Computed values

Compound  Case  Functional  Remark  Result
decomposition of surface-bound CH2 to surface-bound CH and hydrogen adatom on Mo(111)  -  RPBE//rev-vdW-DF2  not checked against measurements  energy of reaction with all species adsorbed separately -0.35 eV
otherwise hydrogen-covered silicon (001)-(2×1) surface  reaction SiHCl* → Si* + HCl(g) (elimination from an adsorbed fragment; the group's Cl leaves with one of its own H atoms) bridging the two atoms of one dimer (Si and Si), in-plane supercell area 2.36 nm²  RPBE//r2SCAN+rVV10  not checked against measurements  reaction energy to the separated products 2.02 eV; pre-desorption reaction energy (to adsorbed products) 2.11 eV; desorption energy of the volatile product -0.09 eV
amorphous Si3N4 film surface with NH2 and NH site densities of 4.3 and 4.3 nm⁻², respectively  reaction N-H* + Ru(tmm)(CO)3 → N-Ru(CO)3(tmm·H)* (Ru(tmm)(CO)3 = tricarbonyl(trimethylenemethane)ruthenium) at a full inhibitor layer of butylamine (bound by BuNH2 → C4H11N*; 1.7 per nm²), in-plane cell area 1.16 nm²  ωB97M-V//r2SCAN+rVV10  not checked against measurements; its edge-sharing tetrahedra may be unusually reactive; one patch of a glass that a learned potential made; other bonds change too; the slab has a lower form  reaction energy before product desorption, relative to the separated reactants -0.78 eV
a-SiO2 (4.1 OH/nm²)  reaction benzaldehyde → C7H6O* (in which the surface's O-Si bond parts), in-plane cell area 1.45 nm²  ωB97M-V//r2SCAN+rVV10  not checked against measurements; one patch of a glass that a learned potential made; the slab has a lower form  reaction energy before product desorption, relative to the separated reactants -1.48 eV
reaction Al(CH3)3* + RuCl2(CO)3* → Al(CH3)3Cl* + RuCl(CO)3* on the Al-terminated RuAl(100) surface  -  RPBE//rev-vdW-DF2  this method puts whole depositions too far uphill; an adsorbate has partly split  energy of reaction with all species adsorbed separately -0.23 eV
I* + H2O* → OH* + HI* on Si-terminated tetragonal MoSi2(112)  -  optB88-vdW//rev-vdW-DF2  not checked against measurements  energy of reaction with all species adsorbed separately 0.30 eV
reaction H2* + I* → HI* + H* on Mo/N-terminated β-Mo2N(001)  -  optB88-vdW//rev-vdW-DF2  not checked against measurements  energy of reaction with all species adsorbed separately 2.04 eV
dissociation of adsorbed CH2CHCH into CHCHCH* and H* on Al-terminated θ-CuAl2(001)  -  RPBE//rev-vdW-DF2  not checked against measurements  energy of reaction with all species adsorbed separately 0.27 eV
the reaction iPr-amd* → CH3CH(CH2)NC(CH3)NCH(CH3)CH3* + H* on Co(0001)  iPr-amd: N,N'-diisopropylacetamidinate  RPBE//rev-vdW-DF2  not checked against measurements  energy of reaction with all species adsorbed separately 0.35 eV
decomposition of surface-bound CHNH2 to surface-bound CNH2 and hydrogen adatom on Ru(0001)  -  r2SCAN+rVV10//rev-vdW-DF2  not checked against measurements  energy of reaction with all species adsorbed separately -0.74 eV
a-HfO2 (6.7 OH/nm²)  reaction O-H* + MoCl5 → O-MoCl4* + HCl at a full inhibitor layer of butylphosphonic acid (bound by BuPO3H2 + OH* → PC4H10O3* + H2O; 3.3 per nm²), less one molecule per cell,, in-plane cell area 1.19 nm²  optB88-vdW//r2SCAN+rVV10  not checked against measurements; a product has no bond to the surface, and might desorb; one patch of a glass that a learned potential made; the separated products may be too high  reaction energy from the separated reactants to the separated products -0.95 eV
a-Al2O3 (7.2 OH/nm²)  reaction O-[C3H7Cl2Si]* + MoCl5 → O-MoCl4* + [C3H7Cl2Si]Cl at a full inhibitor layer of trichloro(propyl)silane (bound by Si(nPr)Cl3 + H* → SiC3H7Cl2* + HCl; 2.7 per nm²), less one molecule per cell,, in-plane cell area 1.11 nm²  r2SCAN+rVV10  not checked against measurements; one patch of a glass that a learned potential made; the slab has a lower form  reaction energy before product desorption, relative to the separated reactants -0.59 eV; reaction energy from the separated reactants to the separated products -0.27 eV
decomposition of surface-bound Al(CH3)I2 to surface-bound Al(CH3)I and iodine adatom on Cu(111)  -  optB88-vdW//rev-vdW-DF2  this method puts whole depositions too far uphill; a bond is so stretched that an adsorbate may be little more than its pieces  energy of reaction with all species adsorbed separately 0.03 eV
a-Ta2O5 (4.7 OH/nm²)  reaction O-H* + Ru(EtCp)2 → O-Ru(EtCp)* + EtCpH (Ru(EtCp)2 = bis(ethylcyclopentadienyl)ruthenium) at a full inhibitor layer of butanethiol (bound by BuSH + OH* → C4H9S* + H2O; 3.1 per nm²), less one molecule per cell,, in-plane cell area 1.27 nm²  rev-vdW-DF2//r2SCAN+rVV10  not checked against measurements; one patch of a glass that a learned potential made; the slab has a lower form  reaction energy before product desorption, relative to the separated reactants -0.05 eV; reaction energy from the separated reactants to the separated products 1.09 eV
bond-breaking step CH4* → CH3* + H* on iodine-precovered iridium (111), 5.8 I nm⁻²  slab cell with a surface area of 1.03 nm²  optB88-vdW//rev-vdW-DF2  not checked against measurements  energy of reaction with all species adsorbed separately 0.13 eV
hydrogenated amorphous silicon, with 10% H (modelled as H12Si108)  reaction Si-H + H2O → Si-OH + H2 of one molecule with one Si-H bond, at one 1.5 Å bond picked as typical, with the attacked Si bonded to 2 H and 2 Si, and the leaving H to 1 Si  rev-vdW-DF2 on r2SCAN+rVV10 geometries  the same calculation in r2SCAN+rVV10 missed its lab check on reaction energies; a learned potential made the glass; some cells of the glass have a lower form  E_products − E_reactants (free molecule and empty glass as reactants, byproduct removed to the gas phase) -0.61 eV
H loss from SiHOCH3* to give SiOCH3* and H* on the Si-terminated (210) facet of HfSi (axis convention b < c < a)  -  RPBE//rev-vdW-DF2  not checked against measurements  energy of reaction with all species adsorbed separately 0.34 eV
elementary step NH* → H* + N* on C/Rh(111) (C precoverage 4.0 nm⁻²)  slab cell with a surface area of 1.01 nm²  r2SCAN+rVV10//rev-vdW-DF2  not checked against measurements; the layer rearranges into a higher form than its reference, and a lower one may exist; the slab's lower magnetic state isn't used  energy of reaction with all species adsorbed separately 0.31 eV
SiI2OC(CH3)(CHC(CH3)(O))* → acac* + SiI2* on the Si-terminated CoSi2(111) surface  acac: acetylacetonate  RPBE//rev-vdW-DF2  not checked against measurements  energy of reaction with all species adsorbed separately -0.07 eV
dissociation of adsorbed TiH(NH2)F into adsorbed TiH(NH2) and F on the N/Ti-terminated TiN(100) surface  -  RPBE//rev-vdW-DF2  this method puts whole depositions too far uphill  energy of reaction with all species adsorbed separately 0.94 eV
SiN:H (Si-rich, amorphous, H content 13 at.%, model Si52N56H16)  reaction Si-N + NH3 → Si-NH2 + H-N of one molecule with one Si-N bond, lowest obtained in a survey of bonds of the same type  PBE0-D3(BJ) on r2SCAN+rVV10 geometries  the same calculation in r2SCAN+rVV10 missed its lab check on reaction energies; the glass is a bond-switching model  reaction energy relative to the gas-phase molecule and the pristine glass (negative = exothermic) -1.00 eV
Si0.5Ge0.5(100) 2×1 with a single H bonded to each dimer atom  etch step H(g) → H (on its neighbour Si), with the surface's Si-Si parted (the first reaction of H• near the Ge-Si dimer bond of (*Ge)2(*SiH)GeH), 1.22 nm² slab cell  r2SCAN+rVV10  not checked against measurements; one random arrangement of the alloy  ΔE_rxn (separated reactants → product) -1.03 eV
the reaction SiH2OC(CH3)(CHC(CH3)(O))* → acac* + SiH2* on Si-terminated IrSi(011) (axes b < a < c)  acac: acetylacetonate  RPBE//rev-vdW-DF2  not checked against measurements  energy of reaction with all species adsorbed separately 0.72 eV
the reaction Al(CH3CH(CH2)CH3)3Cl* → Al(CH3CH(CH2)CH3)3* + Cl* on Al-terminated γ-TiAl(110)  -  RPBE//rev-vdW-DF2  this method puts whole depositions too far uphill  energy of reaction with all species adsorbed separately 0.35 eV
the reaction TiF* + H* → Ti* + HF* on Si/Ti-terminated C54-TiSi2(131) (axes a < b < c)  -  optB88-vdW//rev-vdW-DF2  this method puts whole depositions too far uphill  energy of reaction with all species adsorbed separately 2.03 eV
reaction Al(CH3CH(CH2)CH3)(EtCp)* → Al(EtCp)* + CH3CH(CH2)CH3* on Al/Co-terminated CoAl(110)  -  r2SCAN+rVV10//rev-vdW-DF2  this method puts whole depositions too far uphill; the program warned about an electronic state; the slab's lower magnetic state isn't used  energy of reaction with all species adsorbed separately 0.21 eV
dissociation of adsorbed CF into C* and F* on W(110)  -  rev-vdW-DF2  not checked against measurements  energy of reaction with all species adsorbed separately -1.32 eV
hydrogenated amorphous silicon nitride (SiN:H) with 20% H (modelled as Si44N62H26)  reaction Si-N + HF → Si-F + H-N of one molecule with one Si-N bond, at one 1.78 Å bond picked for a low transition state, with the attacked Si bonded to 4 N, and the leaving N to 1 H and 2 Si at angles of 112° and 133° to the bond  PBE0-D3(BJ) on r2SCAN+rVV10 geometries  the same calculation in r2SCAN+rVV10 missed its lab check on reaction energies; the glass is a bond-switching model; the attacked bond doesn't fully break  reaction energy relative to the gas-phase molecule and the pristine glass (negative = exothermic) -0.62 eV
ZrSiO4 (amorphous)  reaction Si-O + H2O → Si-OH + H-O of one molecule with one Si-O bond, single site chosen for a low-energy product: bond length 1.62 Å, Si under attack bound to 4 O, departing O bound to 1 Si and 2 Zr with angles of 90° and 171° to that bond  r2SCAN+rVV10  this method missed its lab check on reaction energies; a learned potential made the glass; other bonds change too; the search is unsure in glasses with a metal; the attacked bond doesn't fully break  reaction energy relative to the gas-phase molecule and the pristine glass (negative = exothermic) -0.95 eV
the reaction CHC* → C2* + H* on Al-terminated Al3Ta(110)  -  r2SCAN+rVV10//rev-vdW-DF2  not checked against measurements  energy of reaction with all species adsorbed separately 0.90 eV
the reaction CH2CHC* → CHCHC* + H* on Si-terminated TiSi(210) (axes b < c < a)  -  rev-vdW-DF2  not checked against measurements  energy of reaction with all species adsorbed separately 0.09 eV
adsorbate-free Si(001)-(2×1) strained biaxially by −3.0% in the surface plane  reaction C (second layer) + Si (top layer) → C (top layer) + Si (second layer) (direct exchange between the top two layers; the two bonded atoms swap places directly, with no adatom or vacancy to help), in-plane supercell area 2.22 nm²  HSE06-D3(BJ)//r2SCAN+rVV10  not checked against measurements; a bare dimer is flat rather than buckled in some state  ΔE_rxn -0.09 eV; best-site reaction energy to the product, among the sites sampled -0.31 eV